Simulation summary

| compound | space group | theory | result |
|---|---|---|---|
| Y2Rh5InAl2 | P4/mbm, tetragonal | r²SCAN | mean Bader basin volume (Y) 14.4 Å³; mean Bader basin volume (Rh) 22.5 Å³; mean Bader basin volume (In) 17.2 Å³; mean Bader basin volume (Al) 5.9 Å³ |
| Pd5ZnIn2 | Pbam | r²SCAN | reflectance (450 nm) 54 %; reflectance (550 nm) 62 %; reflectance (633 nm) 67 %; reflectance (650 nm) 69 % |